DFT results

## CoSnSi (F-43m)
DFT (r2SCAN) results
ΔHf: 0.01 eV/atom

## CaGeO3 wollastonite
hybrid DFT (HSE06) results
ΔHf: -2.40 eV/atom
experiment: formation enthalpy -1285.3 kJ/mol (triclinic, 298 K)